Calculated properties

[r²SCAN with HSE06 band edges] La3Nb on top of a-HfO2 (remark: a learned potential made the glass; doubtful): hole Schottky barrier = 4.642 eV
[r²SCAN with HSE06 band edges] Si(110)–Pd5B2 interface (remark: this method failed its lab check): electron Schottky barrier = 0.61 eV, hole Schottky barrier = 0.51 eV
[r2SCAN meta-GGA] crystalline MoVC2 on top of a-Al2O3, with 4.5 interfacial O atoms per nm² (remark: a learned potential made the glass): separated-electrode WF = 5.034 eV
[r²SCAN+rVV10] Pt(111) on a Ti2N(111) (anti-rutile type) substrate (remark: this method failed its lab check): ideal work of separation = 4.39 J/m^2, interfacial work of adhesion (bounded above by 2γ of the metal) = 4.20 J/m^2, θ_c = 0 deg
[r²SCAN+rVV10] Cmcm Hf3AlN(001) on P3121 GaPO4(10-10): minimum distance across the interface d_min = 2.15 angstrom, dipole potential step across the interface = -0.89 eV
[r²SCAN+rVV10] monoclinic Pb2O3(10-2) with a hexagonal HfB2(11-20) overlayer (remark: this method failed a lab check: work of separation): ideal work of separation = 4.54 J/m^2
[r²SCAN with HSE06 band edges] Si(001)–Sc5Si3 interface, with interfacial Se (remark: this method failed its lab check): electron Schottky barrier = 0.21 eV, hole Schottky barrier = 0.91 eV
[r²SCAN with HSE06 band edges] InGaAs2(001)–Ti5Si3 interface (remark: this method failed a lab check: a barrier's change between two contacts on one III–V crystal; this method failed a lab check: a barrier's change between two nitrides or other such compounds on Si or Ge): electron Schottky barrier = 0.00 eV, hole Schottky barrier = 0.52 eV
[r²SCAN+rVV10] tetragonal FeGa3(001) with a β-SiB3(100) overlayer: ideal work of separation = 3.22 J/m^2, minimum distance across the interface d_min = 2.04 angstrom, dipole potential step across the interface = 0.92 eV
[r2SCAN meta-GGA] crystalline Mo3Tl on top of a-HfO2, with 7 interfacial O atoms per nm² (remark: a learned potential made the glass; this method failed its lab check): effective metal work function = 4.736 eV
[r²SCAN+rVV10] PdS2 bilayer: out-of-plane interlayer stiffness = 80.6 GPa/nm, interlayer shear stiffness = 23.1 GPa/nm, gap between the layers' outermost nuclei = 2.507 angstrom
[a dielectric-dependent hybrid + spin-orbit coupling] BiScO3/SrHf0.5Sn0.5O3 heterojunction on a (001) BiScO3 substrate (remark: this method failed a lab check: barrier for electrons): conduction-band edge of SrHf0.5Sn0.5O3 above that of BiScO3 = 1.973 eV